Computed values

Crystal; Space group; Case; Functional; Remark; Result
hydroxylated α-cristobalite SiO2(101) (single silanols, 4.9 OH/nm²); -; "surface O atom (bonded to Si, and to Al of the adsorbate; 0.4 Å below the adsorbate-free surface's top heavy atom) beside the adsorbed product of the step Al-O-H* + HfCl4 → Al-O-HfCl3* + HCl (earlier: AlMe3 monomer binds at O-H and loses Me as CH4, then H2O replaces the grafted group's Me with OH, releasing CH4 (twice)), adsorbed at an areal density of 0.61/nm²"; r2SCAN ΔSCF on r2SCAN+rVV10 geometries; "its lab check passed, but had no case like this; the product may have lower forms"; "core-level O 1s binding energy (from the vacuum level of the adsorbate-free surface, calibrated to one measured line) 536.94 eV; core-level O 1s binding-energy shift (relative to the substrate's own line) -1.03 eV; initial-state part of the O 1s shift (relative to the substrate's own line) -0.98 eV; final-state (screening) part of the O 1s shift (relative to the substrate's own line) -0.05 eV"
Pt3Ge2; #63; at the r2SCAN equilibrium geometry, lattice constants ordered a < c < b; PBEsol; -; mean Fermi velocity 6.97 ×10⁵ m/s
InGaZnO4; P2/m; Li on Zn's site next to N on O's site, Ga and Zn ordered in rows, charge +3, spin 1/2, on the O site with 2 Ga and 2 Zn at a mean 1.99 Å, about C1 symmetry, nucleus: Zn with 4 O at 1.93 to 2.16 Å, 3.01 Å from the atom with the most spin; r2SCAN on HSE06 geometries; the isotropic part lacks core polarization; "isotropic ⁶⁷Zn hyperfine coupling a -1.02 MHz; axial ⁶⁷Zn hyperfine coupling b (A∥ = a + 2b) 0.30 MHz"
cyclo[CH(CH2CH3)CH2CH2CH2CH2]* + * → cyclo[C(CH2CH3)CH2CH2CH2CH2]* + H* over Ru(10-15); -; -; optB88-vdW//rev-vdW-DF2; not checked against measurements; reaction energy (each species adsorbed separately) -0.28 eV
amorphous HfO2 surface with an OH density of 6.7 nm⁻²; -; "reaction O-H* + Ru(EtCp)2 → O-Ru(EtCp)* + EtCpH (Ru(EtCp)2 = bis(ethylcyclopentadienyl)ruthenium) at a full inhibitor layer of trimethoxy(propyl)silane (bound by Si(nPr)(OMe)3 + H* → SiC5H13O2* + CH4O; 2.5 per nm²), less one molecule per cell,, 1.19 nm² periodic slab, gas held at 10 Pa"; transition-state theory on optB88-vdW//r2SCAN+rVV10; "not checked against measurements; a surface atom is drawn up, over an unknown barrier; an unconfirmed saddle; one patch of a glass that a learned potential made; with estimated vibrations"; "Arrhenius activation energy of the reaction from the adsorbed state (250 °C) 2.97 eV; log10 of the rate constant of the reaction from the adsorbed state in s⁻¹ (250 °C) -16.2; log10 of the reverse rate constant in s⁻¹ (250 °C) 7.4; log10 of the reaction probability per collision (250 °C) -25.0"
Lu-doped rocksalt Al0.83Sc0.17N with 12.5% of the cation sites substituted; -; fully relaxed Al34Sc8Lu6N48 supercell, one special quasi-random structure; r2SCAN+rVV10; this method missed its lab check; energy relative to the wurtzite phase 194.5 meV per formula unit
C substituting for Si at the Σ5 (310)[001] symmetric tilt grain boundary in fluorite CoSi2; -; solute concentration at the boundary of 1 atom/0.89 nm²; RPBE; not checked against measurements; segregation energy from a substitutional site in bulk CoSi2 (negative if bound) (most stable site) -1.74 eV
gaseous SiMe2Ph; -; name: dimethyl(phenyl)silicon; binary-encounter-Bethe (BEB) theory on Hartree-Fock orbitals with an ωB97M-V threshold; not checked against measurements; "total electron-impact ionization cross section at 50 eV 20.7 Å²; total electron-impact ionization cross section at 70 eV 21.7 Å²; total electron-impact ionization cross section at 100 eV 20.9 Å²; total electron-impact ionization cross section at 200 eV 16.3 Å²; total electron-impact ionization cross section at 500 eV 9.43 Å²; total electron-impact ionization cross section at 1000 eV 5.68 Å²"
intact O2 molecule in the interstitial space of amorphous In–Ga–Zn oxide (In/Ga/Zn = 2/1/3); -; at a site beside a void where it rests at charge 0 as a triplet O2 molecule, with O bonded to Zn at 2.39 Å, and O bonded to Zn at 2.20 Å, Zn at 2.35 Å, Fermi level at the conduction band minimum, against O2 gas; HSE06 (relaxed in HSE06); "a learned potential made the glass; not checked against measurements, and a related check on crystals missed; without dispersion; one site in one model"; "formation energy (charge 0) 1.51 eV; formation energy (charge -2) 0.09 eV"
reaction 1/5 Mo3Si(s) + MoCl4(g) → 8/5 MoCl2(s) + 1/5 SiCl4(g); -; -; r2SCAN+rVV10//rev-vdW-DF2; this method missed its lab check, putting depositions too far uphill; "electronic reaction energy -2.20 eV; reaction free energy with each gas at 1 bar (200 °C) -1.19 eV; reaction free energy with each gas at 1 bar (300 °C) -0.99 eV; reaction free energy with each gas at 1 bar (400 °C) -0.80 eV"
one Al atom in Ta(110) (substitutional site, top surface layer); -; -; r2SCAN+rVV10 on rescaled rev-vdW-DF2 geometries; the same calculation in rev-vdW-DF2 missed its lab check on pure metals; "substitution energy (Al taken from solid Al, Ta returned to solid Ta) -1.00 eV; segregation energy (from the like site 4.6 Å deep, negative if this site is favored) -0.56 eV"
otherwise H-covered Si(001)-2×1, with one Ge atom just under the site; -; reaction Cl* + H* → HCl(g) (recombinative desorption) at neighbouring atoms of two dimers in one row (Si-Cl and Si-H), 2.36 nm² cell; rev-vdW-DF2//r2SCAN+rVV10; not checked against measurements; "reaction energy (to the separated products) 3.11 eV; reaction energy (to the adsorbed products, before desorption) 2.85 eV; desorption energy of the gaseous product 0.25 eV"
bare (010) face of beta-phase Ga2O3; -; reaction Ga(Me2amd)3* + 3 H* (on O) → Ga vacancy holding 3 H + Ga(Me2amd)3(g) (Me2amd = N,N'-dimethylacetamidinate) at a top Ga atom (originally bonded to 3 O), 1.37 nm² slab cell; ωB97M-V//r2SCAN+rVV10; "not checked against measurements; a state may be metastable; crowded by its periodic images; the surface is metastable, as it has a lower form"; desorption energy of the etch product 5.25 eV
polar orthorhombic (Pca21) ZrO2; -; (111) film at +2% biaxial strain, uniform polarization reversal with oxygen crossing the cation planes, through Pbcm; r2SCAN+rVV10; -; "mean travel of the anions relative to the cations 0.752 Å; effective charge of an anion over its travel -2.03 e"
electrochemical reduction of [Pt(OH)5(H2O)]⁻(aq) to [Pt(OH)3(H2O)]⁻(aq) + 2 H2O by 2 e⁻ and 2 H⁺; -; -; PBE0-D3(BJ)/SMD//B3LYP-D4 with 12 explicit outer waters; the method's mean absolute error on like measurements is 0.19 V; standard reduction potential vs SHE 0.84 V
adsorbate layer of SiH3 on Si-terminated C54-type TiSi2(111); -; slab cell with a surface area of 1.36 nm²; optB88-vdW//rev-vdW-DF2; "not checked against measurements; the surface itself rearranges; at best metastable in rev-vdW-DF2"; mean formation energy per adsorbate (8.8 per nm², against SiH4(g) and H2(g)) -0.23 eV